Computed values

- Y$_{6}$Se$_{2}$S$_{3}$ (P$\bar{1}$, No. 2), neutral Se antisite on the Y site (next to 3 S and 3 Se), 33-atom simulation cell, with respect to the elemental phases: r²SCAN+D3(BJ) formation energy 2.86 eV
- LiInS2 (Pna21), (100) surface, 6.9 Å film: DFT-r2SCAN γ$_{surf}$ 0.55 J/m2
- Hf-Co-Ga compound HfCo$_{2}$Ga (P4/mmm, No. 123): DFT-r2SCAN (remark: doubtful: the average over energy may be far from the value at the Fermi level itself, and can even change the other way) density of states within about 0.4 eV of the Fermi energy 0.647 states/eV per atom
- Engel's salt (KMgH$_{9}$C$_{2}$O$_{10}$), neutral Li interstitial, cell size N$_{atoms}$ = 46: DFT-PBEsol total magnetic moment per cell 1 Bohr magnetons, largest atomic spin magnetic moment 0.248 Bohr magnetons
- magnesium gallium mercury telluride Mg$_{2}$GaHg$_{5}$Te$_{8}$ (I$\bar{4}$2m, No. 121), large pair separation: AM05 (remark: doubtful) total magnetic moment per cell 0.494 Bohr magnetons, largest atomic spin magnetic moment 0.097 Bohr magnetons
- barium gallium germanide Ba$_{4}$GaGe$_{7}$ (P$\bar{6}$m2, No. 187): MACE-MPA-0 (machine-learned potential) volume 29.2 Å³/atom
- niobium nickel boride NbNiB$_{2}$ (Pnma, No. 62), (001)-oriented surface, 12.2 Å thick: r²SCAN+rVV10 γ$_{surf}$ 3.44 J/m2
- Dy-Cd compound DyCd$_{2}$ (P6/mmm, No. 191), (11$\bar{2}$0)-oriented surface, 9.9 Å thick: DFT-PBEsol (remark: doubtful) density of states within about 0.2 eV of the Fermi energy 2.685 states/eV per atom
- Au-In compound Au$_{3}$In (Pm$\bar{3}$m, No. 221): OFR2 (remark: doubtful) density of states within about 0.4 eV of the Fermi energy 0.347 states/eV per atom
- trilithium niobate (Pmn2$_{1}$, No. 31), (110)-oriented surface, 8.5 Å thick: SevenNet-0 (machine-learned potential) γ$_{surf}$ 0.48 J/m2
- yttrium gallium aluminum nitride YGaAl$_{2}$N$_{4}$ (Pm, No. 6), Zn at the Ga position, 1-in-4 replacement: DFT-HSE06 ΔE$_{sub}$ 2.73 eV
- ordered GaP$_{0.8}$Sb$_{0.2}$ (R3m, No. 160), Si at the P position (site 2 of 4), 1-in-16 replacement: DFT-PBEsol (remark: doubtful: the moment doesn't fit the electron count, so bands are partly filled on this k-mesh) total magnetic moment per cell 0.552 Bohr magnetons, largest atomic spin magnetic moment 0.049 Bohr magnetons
- MgScGa (F-43m), (110) surface, 6.8 Å film: DFT-PBEsol γ$_{surf}$ 1.16 J/m2
- IrRhGe4 (I41/amd): HSE12+SOC density of states within about 0.4 eV of the Fermi energy 0.303 states/eV per atom
- SrIrBN (P4/nmm, No. 129), (100)-oriented surface, 13.1 Å thick: DFT-r2SCAN calculated band gap E$_{g}$ 0.00 eV
- zirconium niobium titanium silicide ZrNbTi$_{6}$Si$_{8}$ (P2/m, No. 10), neutral Si vacancy (next to 1 Nb, 4 Si, 5 Ti and 2 Zr), cell size N$_{atoms}$ = 32: BEEF-vdW density of states within about 0.4 eV of the Fermi energy 0.670 states/eV per atom